Relaxed structures from a DFT study of CH3 adsorbed on Mo(110) precovered with 6.2 I per nm²

They can include metastable forms and reference structures, such as a clean host or a free molecule. Learned potentials proposed many of the starting structures, and made any amorphous part.

A slab (CH3I7Mo64), relaxed in rev-vdW-DF2 with the first 32 atoms held:
75
Lattice="10.9074 0 0 -3.6358 10.2836 0 0 0 22.5" pbc="T T F"
Mo 0 0 6
Mo 2.727 0 6
Mo 5.454 0 6
Mo 8.181 0 6
Mo -0.909 2.571 6
Mo 1.818 2.571 6
Mo 4.545 2.571 6
Mo 7.272 2.571 6
Mo -1.818 5.142 6
Mo 0.909 5.142 6
Mo 3.636 5.142 6
Mo 6.363 5.142 6
Mo -2.727 7.713 6
Mo 0 7.713 6
Mo 2.727 7.713 6
Mo 5.454 7.713 6
Mo 0.909 1.285 8.226
Mo 3.636 1.285 8.226
Mo 6.363 1.285 8.226
Mo 9.089 1.285 8.226
Mo 0 3.856 8.226
Mo 2.727 3.856 8.226
Mo 5.454 3.856 8.226
Mo 8.181 3.856 8.226
Mo -0.909 6.427 8.226
Mo 1.818 6.427 8.226
Mo 4.545 6.427 8.226
Mo 7.272 6.427 8.226
Mo -1.818 8.998 8.226
Mo 0.909 8.998 8.226
Mo 3.636 8.998 8.226
Mo 6.363 8.998 8.226
Mo 5.442 0.008 10.447
Mo 2.727 0.005 10.47
Mo 1.796 2.586 10.452
Mo 4.54 2.569 10.47
Mo 7.287 2.558 10.451
Mo 9.995 2.57 10.468
Mo 0.908 5.145 10.468
Mo 3.65 5.132 10.457
Mo 6.364 5.141 10.469
Mo 9.075 5.152 10.458
Mo -2.725 7.712 10.469
Mo 0.017 7.702 10.451
Mo 2.73 7.71 10.469
Mo 5.443 7.72 10.456
Mo -3.622 10.274 10.457
Mo 4.548 10.281 10.469
Mo 9.139 1.243 12.549
Mo 3.607 1.306 12.55
Mo 5.512 3.806 12.549
Mo -0.057 3.897 12.541
Mo 1.874 6.395 12.549
Mo 7.213 6.469 12.547
Mo -1.751 8.96 12.549
Mo 3.585 9.034 12.546
Mo 6.338 1.27 12.739
Mo 0.915 9.027 12.738
Mo 0.921 1.288 12.752
Mo 2.728 3.844 12.752
Mo 8.168 3.842 12.754
Mo -0.9 6.443 12.754
Mo 4.544 6.42 12.753
Mo 6.369 9.001 12.753
C 4.617 0.592 14.418
H 3.762 1.197 14.815
H 5.521 1.031 14.893
H 0.866 9.876 14.892
I 8.091 1.942 15.01
I 0.947 3.187 14.997
I 4.485 4.492 15.004
I 8.261 5.727 14.984
I 0.866 7.15 15.011
I 4.632 8.294 14.988
I -2.741 9.699 15.005

A slab (CH3I7Mo64), relaxed in rev-vdW-DF2 with the first 32 atoms held:
75
Lattice="10.9074 0 0 -3.6358 10.2836 0 0 0 22.5" pbc="T T F"
Mo 0 0 6
Mo 2.727 0 6
Mo 5.454 0 6
Mo 8.181 0 6
Mo -0.909 2.571 6
Mo 1.818 2.571 6
Mo 4.545 2.571 6
Mo 7.272 2.571 6
Mo -1.818 5.142 6
Mo 0.909 5.142 6
Mo 3.636 5.142 6
Mo 6.363 5.142 6
Mo -2.727 7.713 6
Mo 0 7.713 6
Mo 2.727 7.713 6
Mo 5.454 7.713 6
Mo 0.909 1.285 8.226
Mo 3.636 1.285 8.226
Mo 6.363 1.285 8.226
Mo 9.089 1.285 8.226
Mo 0 3.856 8.226
Mo 2.727 3.856 8.226
Mo 5.454 3.856 8.226
Mo 8.181 3.856 8.226
Mo -0.909 6.427 8.226
Mo 1.818 6.427 8.226
Mo 4.545 6.427 8.226
Mo 7.272 6.427 8.226
Mo -1.818 8.998 8.226
Mo 0.909 8.998 8.226
Mo 3.636 8.998 8.226
Mo 6.363 8.998 8.226
Mo 4.522 2.58 10.43
Mo 6.366 5.135 10.447
Mo 3.62 5.155 10.448
Mo 0 0.003 10.467
Mo 8.167 0.007 10.455
Mo -0.894 2.56 10.457
Mo 1.83 2.577 10.483
Mo 7.287 2.561 10.459
Mo 0.902 5.148 10.475
Mo 9.089 5.139 10.472
Mo 0.002 7.707 10.473
Mo 2.741 7.701 10.456
Mo 5.453 7.716 10.468
Mo 8.163 7.724 10.453
Mo -0.891 10.266 10.453
Mo 1.81 10.282 10.471
Mo 6.281 1.349 12.529
Mo 4.573 6.391 12.546
Mo 0.965 8.956 12.544
Mo 6.305 9.035 12.547
Mo 0.96 1.251 12.551
Mo 8.242 3.825 12.571
Mo 2.74 3.851 12.601
Mo 5.484 3.895 12.601
Mo -0.986 6.469 12.558
Mo 9.081 1.294 12.748
Mo 1.817 6.398 12.75
Mo 7.272 6.429 12.748
Mo -1.8 9.012 12.745
Mo 3.624 1.372 12.82
Mo -0.012 3.85 12.759
Mo 3.633 8.992 12.752
C 3.35 2.808 14.625
H 3.033 3.896 14.691
I 7.308 0.584 14.963
I -0.121 1.953 14.992
I 6.969 4.492 14.975
I 0.034 5.728 14.997
I 3.563 7.082 15.012
I 7.365 8.277 14.979
I -0.042 9.74 14.992
H 4.341 2.799 15.106
H 2.631 2.3 15.283

A slab (I7Mo64), relaxed in rev-vdW-DF2 with the first 32 atoms held:
71
Lattice="10.9074 0 0 -3.6358 10.2836 0 0 0 22.5" pbc="T T F"
Mo 0 0 6
Mo 2.727 0 6
Mo 5.454 0 6
Mo 8.181 0 6
Mo -0.909 2.571 6
Mo 1.818 2.571 6
Mo 4.545 2.571 6
Mo 7.272 2.571 6
Mo -1.818 5.142 6
Mo 0.909 5.142 6
Mo 3.636 5.142 6
Mo 6.363 5.142 6
Mo -2.727 7.713 6
Mo 0 7.713 6
Mo 2.727 7.713 6
Mo 5.454 7.713 6
Mo 0.909 1.285 8.226
Mo 3.636 1.285 8.226
Mo 6.363 1.285 8.226
Mo 9.089 1.285 8.226
Mo 0 3.856 8.226
Mo 2.727 3.856 8.226
Mo 5.454 3.856 8.226
Mo 8.181 3.856 8.226
Mo -0.909 6.427 8.226
Mo 1.818 6.427 8.226
Mo 4.545 6.427 8.226
Mo 7.272 6.427 8.226
Mo -1.818 8.998 8.226
Mo 0.909 8.998 8.226
Mo 3.636 8.998 8.226
Mo 6.363 8.998 8.226
Mo 5.443 0.007 10.405
Mo 7.278 2.56 10.448
Mo 0.012 7.71 10.448
Mo 2.723 0.02 10.468
Mo -0.907 2.568 10.475
Mo 1.8 2.583 10.474
Mo 4.525 2.568 10.468
Mo 0.912 5.141 10.475
Mo 3.649 5.131 10.461
Mo 6.359 5.14 10.47
Mo 9.074 5.153 10.453
Mo -2.726 7.717 10.471
Mo 2.739 7.702 10.472
Mo 5.442 7.721 10.459
Mo -3.621 10.275 10.46
Mo 4.559 10.276 10.472
Mo 7.219 6.464 12.547
Mo 3.553 9.056 12.532
Mo 3.687 1.25 12.566
Mo 6.346 1.308 12.646
Mo 9.153 1.256 12.575
Mo 5.488 3.809 12.556
Mo -0.075 3.909 12.567
Mo 1.867 6.377 12.575
Mo -1.762 8.982 12.556
Mo 0.882 9.005 12.646
Mo 8.174 3.842 12.746
Mo -0.898 6.438 12.746
Mo 0.912 1.298 12.76
Mo 2.716 3.849 12.76
Mo 4.538 6.417 12.755
Mo 6.37 9.007 12.755
I 7.831 1.895 14.972
I 0.937 3.194 15.004
I 4.472 4.499 15.011
I 8.304 5.697 14.97
I 0.824 7.411 14.972
I 4.635 8.292 14.956
I -2.752 9.709 15.011
